{"formula": "Ga₆P₂AsSb₃", "sg": "P3m1", "case": "-1% equibiaxial strain in (0001)", "xc": "PBEsol", "strain energy [meV per atom]": 2.131, "⟨σ∥⟩ (tension positive) [GPa]": -1.423}
{"formula": "ordered Hg₀.₈Zn₀.₂Se₀.₂Te₀.₈", "sg": "I4̄m2", "case": "+1% equibiaxial strain in (001)", "xc": "Stillinger-Weber (force field)", "strain energy [meV per atom]": 1.088, "⟨σ∥⟩ (tension positive) [GPa]": 0.550}